Computed values

crystal & space group & method & site moments (Ti) [μB] & site moments (Fe) [μB] & site moments (Zn) [μB] \\
\hline
Ti-Fe-Zn compound TiFeZn$_4$ & #216 & r2SCAN & -1.37 & 2.82 & -0.05 \\